First-principles data

Compound & Space group & Case & Functional & Remark & Result \\
\hline
Mo2C & Pbcn & dissolved Au, rich limits set by the pure elements or spontaneous vacancies, ignoring other compounds & r²SCAN & not checked against measurements & equilibrium E$_a$ for interstitial diffusion from the ground-state site, Mo-rich 4.67 eV; equilibrium E$_a$ for interstitial diffusion from the ground-state site, C-rich 4.93 eV \\
trimolybdenum silicide & Pm$\bar{3}$n & Sn dissolved, chemical-potential range limited by precipitation of the pure elements or by vacancies forming spontaneously, without other compounds as competing phases & optB86b-vdW on r2SCAN geometries & not checked against measurements & equilibrium E$_a$ for interstitial diffusion from the ground-state site, Mo-rich 9.92 eV; equilibrium E$_a$ for interstitial diffusion from the ground-state site, Si-rich 8.70 eV \\
ZrC & Fm-3m & dissolved W, rich limits set by the pure elements or spontaneous vacancies, ignoring other compounds & optB86b-vdW on r2SCAN geometries & not checked against measurements & equilibrium E$_a$ for interstitial diffusion from the ground-state site, Zr-rich 8.97 eV; equilibrium E$_a$ for interstitial diffusion from the ground-state site, C-rich 10.16 eV \\
ZrN & Fm-3m & dissolved Os, rich limits set by the pure elements or spontaneous vacancies, ignoring other compounds & optB86b-vdW on r2SCAN geometries & not checked against measurements & equilibrium E$_a$ for interstitial diffusion from the ground-state site, Zr-rich 5.76 eV; equilibrium E$_a$ for interstitial diffusion from the ground-state site, N-rich 7.58 eV \\
ZrSi2 & Cmcm & dissolved Nb, rich limits set by the pure elements or spontaneous vacancies, ignoring other compounds & RPBE on r2SCAN geometries & not checked against measurements & equilibrium E$_a$ for interstitial diffusion from the ground-state site, Zr-rich 3.72 eV; equilibrium E$_a$ for interstitial diffusion from the ground-state site, Si-rich 5.21 eV \\
TiSi & Pnma & dissolved Co, rich limits set by the pure elements or spontaneous vacancies, ignoring other compounds & PBEsol on r2SCAN geometries & not checked against measurements & equilibrium E$_a$ for interstitial diffusion from the ground-state site, Ti-rich 3.68 eV; equilibrium E$_a$ for interstitial diffusion from the ground-state site, Si-rich 2.63 eV \\
trinickel silicide & Pm$\bar{3}$m & Pt dissolved, chemical-potential range limited by precipitation of the pure elements or by vacancies forming spontaneously, without other compounds as competing phases & RPBE on r2SCAN geometries & not checked against measurements & equilibrium E$_a$ for interstitial diffusion from the ground-state site, Ni-rich 4.21 eV; equilibrium E$_a$ for interstitial diffusion from the ground-state site, Si-rich 4.78 eV \\
tantalum nitride & P$\bar{6}$2m & Os dissolved, chemical-potential range limited by precipitation of the pure elements or by vacancies forming spontaneously, without other compounds as competing phases & optB86b-vdW on r2SCAN geometries & not checked against measurements; may not be converged with the cell's size; this route is in doubt & equilibrium E$_a$ for interstitial diffusion from the ground-state site, Ta-rich 7.14 eV; equilibrium E$_a$ for interstitial diffusion from the ground-state site, N-rich 9.82 eV \\